Calculated properties

Compound & Space group & System & Theory & Remark & Result \\
\hline
VCuKN$_{2}$ & P$\bar{4}$m2 & +2% uniaxial strain along [110], other dimensions held & PBEsol & - & mean distance to the nearest neighbour 2.144 Å; shortest distance from V to its first shell of neighbours 1.982 Å; longest distance from V to its first shell of neighbours 1.982 Å \\
WNbHfC$_{3}$ & P3m1 & on the lattice of TaNbWC3 & r2SCAN & - & mean distance to the nearest neighbour 2.203 Å; mean distance from the Hf site to its 6 nearest neighbours 2.256 Å \\
AlCuAgPt & Pmmm & +3.6% uniaxial strain along [001], other dimensions held & PBE & - & mean distance to the nearest neighbour 2.665 Å; shortest distance from Cu to its first shell of neighbours 2.665 Å; longest distance from Cu to its first shell of neighbours 2.914 Å \\
ordered Sc$_{0.5}$In$_{0.5}$N & C2/m & +2.25% shear strain between [001] and [010] & PBEsol & - & mean distance to the nearest neighbour 2.244 Å; shortest distance from N to its first shell of neighbours 2.214 Å; longest distance from N to its first shell of neighbours 2.345 Å \\
NbScBa$_{2}$O$_{6}$ & P4/mmm & -3% biaxial strain in the (001) plane, other dimensions held & PBEsol & - & mean distance to the nearest neighbour 2.126 Å; shortest distance from Ba to its first shell of neighbours 2.750 Å; longest distance from Ba to its first shell of neighbours 2.983 Å \\
GeCrTe$_{3}$ & - & 2D sheet, +1.6% biaxial strain in its plane & PBEsol & - & mean distance to the nearest neighbour 2.597 Å; height between the outermost atoms 3.340 Å; shortest distance from Cr to its first shell of neighbours 2.742 Å; longest distance from Cr to its first shell of neighbours 2.742 Å \\
NiSi & Pmmn & -4.5% uniaxial strain along [001], other dimensions held & r2SCAN & - & mean distance to the nearest neighbour 2.219 Å; shortest distance from Si to its first shell of neighbours 2.219 Å; longest distance from Si to its first shell of neighbours 2.598 Å \\
Ga$_{2}$CdSiO$_{6}$ & P$\bar{6}$m2 & on the lattice of CdIn2SiO6 & PBEsol & - & mean distance to the nearest neighbour 1.931 Å; mean distance from the Ga site to its 6 nearest neighbours 2.201 Å \\
TlI & - & 2D sheet, +2% biaxial strain in its plane & PBE & - & mean distance to the nearest neighbour 3.310 Å; height between the outermost atoms 3.316 Å; shortest distance from Tl to its first shell of neighbours 3.310 Å; longest distance from Tl to its first shell of neighbours 3.612 Å \\
KBr & Fm-3m & on the lattice of RbBr & PBEsol & - & mean distance to the nearest neighbour 3.424 Å; mean distance from the K site to its 6 nearest neighbours 3.424 Å \\
Sn$_{3}$TiS$_{8}$ & R$\bar{3}$m & +2% uniaxial strain along [1-100], other dimensions held & r2SCAN & - & mean distance to the nearest neighbour 2.515 Å; shortest distance from Sn to its first shell of neighbours 2.569 Å; longest distance from Sn to its first shell of neighbours 2.592 Å \\
hcp Zn & P63/mmc & +2.25% biaxial strain in the (11-20) plane, other dimensions held & PBEsol & - & mean distance to the nearest neighbour 2.609 Å; shortest distance from Zn to its first shell of neighbours 2.609 Å; longest distance from Zn to its first shell of neighbours 2.895 Å \\
Hf$_{2}$S$_{2}$SeTe & P3m1 & on the lattice of Mo2S2SeTe & rev-vdW-DF2 & - & mean distance to the nearest neighbour 2.574 Å; mean distance from the Hf site to its 6 nearest neighbours 2.629 Å \\
GaSe & - & 2D sheet, +1% uniaxial strain along a shortest lattice vector, other dimensions held & PBE & - & mean distance to the nearest neighbour 2.484 Å; height between the outermost atoms 4.805 Å; shortest distance from Ga to its first shell of neighbours 2.470 Å; longest distance from Ga to its first shell of neighbours 2.504 Å \\
MoHfAg$_{2}$F$_{12}$ & Cmmm & +2% uniaxial strain along [010], other dimensions held & rev-vdW-DF2 & - & mean distance to the nearest neighbour 1.971 Å; shortest distance from Ag to its first shell of neighbours 2.252 Å; longest distance from Ag to its first shell of neighbours 2.490 Å \\
low clinoenstatite MgSiO$_{3}$ & - & +1.6% biaxial strain in the (010) plane, other dimensions held & r2SCAN & - & mean distance to the nearest neighbour 1.700 Å; shortest distance from O to its first shell of neighbours 1.594 Å; longest distance from O to its first shell of neighbours 1.682 Å \\
NiCo$_{4}$Si$_{10}$ & Immm & +1.8% shear strain between [100] and [001] & PBEsol & - & mean distance to the nearest neighbour 2.290 Å; shortest distance from Si to its first shell of neighbours 2.281 Å; longest distance from Si to its first shell of neighbours 2.710 Å \\
VTiBa$_{2}$S$_{6}$ & P$\bar{3}$m1 & +2% biaxial strain in the (0001) plane, other dimensions held & PBE & - & mean distance to the nearest neighbour 2.601 Å; shortest distance from Ba to its first shell of neighbours 3.419 Å; longest distance from Ba to its first shell of neighbours 3.561 Å \\
GaBi$_{2}$ScO$_{6}$ & R3 & on the lattice of ScBi2AlO6 & PBEsol & - & mean distance to the nearest neighbour 2.049 Å; mean distance from the Ga site to its 6 nearest neighbours 1.982 Å \\
ZnPtO$_{2}$ & P4/nmm & -2.25% biaxial strain in the (001) plane, other dimensions held & rev-vdW-DF2 & - & mean distance to the nearest neighbour 2.028 Å; shortest distance from O to its first shell of neighbours 2.011 Å; longest distance from O to its first shell of neighbours 2.079 Å \\
GaLaO$_{3}$ & Imma & +1.5% uniaxial strain along [001], other dimensions held & PBE & - & mean distance to the nearest neighbour 2.097 Å; shortest distance from La to its first shell of neighbours 2.406 Å; longest distance from La to its first shell of neighbours 2.520 Å \\
TaSiC$_{2}$ & P3m1 & -4.5% uniaxial strain along [11-20], other dimensions held & LDA & - & mean distance to the nearest neighbour 1.919 Å; shortest distance from Ta to its first shell of neighbours 2.007 Å; longest distance from Ta to its first shell of neighbours 2.122 Å \\
Zn$_{2}$CdO$_{3}$ & I$\bar{4}$m2 & +1.5% biaxial strain in the (001) plane, other dimensions held & PBEsol & - & mean distance to the nearest neighbour 2.035 Å; shortest distance from O to its first shell of neighbours 2.001 Å; longest distance from O to its first shell of neighbours 2.207 Å \\
SnC3 & P-4m2 & +1.6% uniaxial strain along [001], other dimensions held & PBE & - & mean distance to the nearest neighbour 1.818 Å; shortest distance from Sn to its first shell of neighbours 2.136 Å; longest distance from Sn to its first shell of neighbours 2.136 Å \\
Cu$_{2}$CoRu & Fm$\bar{3}$m & on the lattice of RuCoAl2 & PBE & - & mean distance to the nearest neighbour 2.541 Å; mean distance from the Cu site to its 8 nearest neighbours 2.541 Å \\
ReSeS & - & 2D sheet, on the lattice of TaSeS & PBE & - & mean distance to the nearest neighbour 2.439 Å; height between the outermost atoms 3.223 Å; mean distance from the Re site to its 6 nearest neighbours 2.465 Å \\
SnHfSSe$_{3}$ & - & 2D sheet & PBEsol & - & mean distance to the nearest neighbour 2.610 Å; height between the outermost atoms 3.166 Å; lattice constant a 3.682 Å; lattice constant b 6.592 Å; mean distance from the Hf site to its 6 nearest neighbours 2.634 Å \\
Hg$_{3}$SSe$_{2}$ & I$\bar{4}$m2 & on the lattice of Cd3SSe2 & PBEsol & - & mean distance to the nearest neighbour 2.585 Å; mean distance from the Hg site to its 4 nearest neighbours 2.600 Å \\
LuCl$_{3}$ & - & 2D sheet & PBEsol & doubtful & mean distance to the nearest neighbour 2.563 Å; mean distance from the Lu site to its 6 nearest neighbours 2.563 Å \\
SnMgN$_{2}$ & P$\bar{6}$m2 & on the lattice of MgGeN2 & PBE & - & mean distance to the nearest neighbour 2.043 Å; mean distance from the Sn site to its 5 nearest neighbours 2.062 Å \\
PtSiCSn & P3m1 & on the lattice of PbSiCSn & rVV10 & doubtful: a control may not isolate what it is meant to, or may not be quite as described & mean distance to the nearest neighbour 2.176 Å; mean distance from the Pt site to its first shell of neighbours 3.019 Å \\
LiO$_{4}$Cl & - & 2D sheet & PBEsol & - & mean distance to the nearest neighbour 1.548 Å; height between the outermost atoms 1.695 Å; lattice constant a 4.257 Å; mean distance from the Cl site to its 4 nearest neighbours 1.455 Å \\